Simulation summary

r2SCAN gives LaCr2Si2C [P4/mmm, No. 123] an energy width of the hyperbolic regime of 0.00 eV, a chroma in the L*a*b* color space of 2, a lightness L* of 75, a colour coordinate a* of 0.00, a b* value of 1 and a lowest plasma energy ħω_p over all polarisations of 2.09 eV.
r2SCAN gives a (110)-oriented surface of Heusler Cu2TiIn [Fm-3m, No. 225] a work function of 4.70 eV.
HSE06 predicts that HgAl4As4S [R3m, No. 160] has a lattice thermal conductivity along the most conductive direction at 300 K from the Boltzmann transport equation with HSE06 of 12.75 W/(m K).
r2SCAN gives inverse Heusler Mn2RuSi [F-43m, No. 216] a net magnetic moment μ of 0.50 μ_B/atom.
PBEsol predicts that TbCoGa5 [P4/mmm] has a mean atomic volume of 16.6 Å^3/atom.
HSE06 gives Pb2TiO(AsO4)2 [P2_1/c, No. 14] an E_form of -1.71 eV per atom.
r2SCAN gives a (001)-oriented surface of Fe4Al3 [I4/mmm, No. 139] an E_surf of 1.33 J/m².
r²SCAN+rVV10 predicts that a (11-20)-oriented surface of GaAlSb2 [R3m, No. 160] has an E_vac − E_VBM of 4.89 eV.
r2SCAN gives La(CN2)Br [P2_1/m, No. 11] a density of 5.05 g/cc, an energy above the lowest-energy combination of other phases of -32 meV/atom and a cohesive energy of 5.81 eV per atom.
r2SCAN gives alpha-SnWO4 an ion-clamped dielectric constant (r²SCAN) of 6.29.
strained cells' stresses (r²SCAN+rVV10) predicts that MgZn4S5 [P3m1] has a P-wave modulus M as provided to AMSET of 116 GPa.
r²SCAN+rVV10 predicts that Sr2CuGaO3S [P4/nmm, No. 129] has a density of 5.57 g/cc, an energy above the lowest-energy combination of other phases of 1 meV/atom and a cohesive energy of 5.10 eV per atom.
isotropic Eliashberg theory in r²SCAN gives SrErCd4 [P6/mmm] a Tc obtained from the isotropic Eliashberg equations with the r²SCAN functional of 0.0 K.
r2SCAN predicts that Ag2CdGeS4 [Pmn2_1, No. 31] has a net magnetic moment μ of 0.00 μ_B/atom.
Boltzmann equation in r²SCAN gives YIr2O6 [P-31m, No. 162] (remark: without scattering by spins) a κL,max/κL,min at 300 K (r2SCAN, BTE) of 1.59, a κ_lat along the lowest-conductivity axis (T = 300 K, BTE, r²SCAN) of 7.09 W/(m K) and a r2SCAN BTE lattice thermal conductivity at 300 K, averaged over x, y and z of 9.89 W/(m K).
r2SCAN predicts that Fe5Al6 [I4/mmm] has a mean atomic volume of 12.3 Å^3/atom.
PBEsol+DMFT at 600 K with no U on the anions predicts that Li5Mn6O12 [P1, No. 1] has a photon energy at α = 5 × 10⁴ cm⁻¹ for an insulator in DMFT of 2.5 eV, an optical absorption coefficient α at λ = 633 nm (DMFT) of 3.0 per μm, a DMFT reflectance at 633 nm of 17 %, an energy gap of the paramagnetic state in the DFT+DMFT calculation of optical properties of 1.4 eV and a DMFT-calculated solar absorptivity of the insulator at a film thickness of 200 nm of 34 %.
HSE06 predicts that Na2BeSnS4 [I-4] has a computed VBM–CBM gap of 3.53 eV.
r2SCAN gives monazite-type BiPO4 [P21/c] a G-modulus of 49 GPa and an E of 128 GPa.
AMSET without the carriers' screening of phonons (r²SCAN's bands fitted to HSE06's, with spin-orbit coupling) gives BeCdGe2P4 [I-4] an AMSET hole drift mobility at T = 600 K of 123 cm² V⁻¹ s⁻¹, an AMSET-calculated p-type power factor maximized over carrier concentration at 600 K of 42.7 μW/(cm K²), a p-type Seebeck coefficient S (10¹⁹ cm⁻³, 600 K, AMSET) of 390 uV/K, a figure of merit zT at 600 K and optimal hole doping, using an assumed value of κl of 1.21, an AMSET hole mobility along the second-best axis at 600 K of 126 cm² V⁻¹ s⁻¹ and an inverse hole lifetime due to polar phonons in the impurity-free crystal at 600 K of 26.5 per ps.
r²SCAN+rVV10 gives I-Cu2WSe4 an E_form of -0.37 eV per atom.
r2SCAN predicts that Rh2SnAs [P-6m2, No. 187] has a bulk modulus B0 of 161 GPa.
G0W0 with spin-orbit coupling gives Mg3HgTe4 [P-43m, No. 215] a computed VBM–CBM gap of 2.20 eV.
r2SCAN gives Sr4Ta2O9 [P-3c1, No. 165] a mean atomic volume of 15.3 Å^3/atom.